First-principles data

Crystal & Space group & System & Method & Remark & Smallest-magnitude principal component of A(²⁷Al) [MHz] & Principal ²⁷Al hyperfine coupling of second-largest magnitude [MHz] & Aluminum-27 A-tensor principal value with the largest magnitude [MHz] \\
\hline
alpha-Al$_{2}$O$_{3}$ & - & Al-site Ge complexed with Al-site Ge (GeAl–GeAl), charge +1, spin 1/2, about C3 symmetry, nucleus: Al with 6 O at 1.83 to 2.00 Å, 3.4 Å from the atom with the most spin, mean of 3 alike & HSE06 & this charge is never the stable one; the isotropic part lacks core polarization & 3.57 & 3.88 & 6.13 \\
wurtzite AlN & P63mc & Au on Al's site, charge 0, spin 1, about C1 symmetry, nucleus: Al with 4 N at 1.87 to 1.90 Å, 3.14 Å from the atom with the most spin & HSE06 & the isotropic part lacks core polarization & -5.62 & -6.26 & -6.85 \\